crystal & system & functional & CN_eff(Zr) & average bond length of Zr [Å] & CN_eff(O) & average bond length of O [Å] \\
\hline
polar Pca2₁ orthorhombic ZrO₂ & (111) film at +1% biaxial strain & r2SCAN+rVV10 & 6.7 & 2.152 & 3.4 & 2.151 \\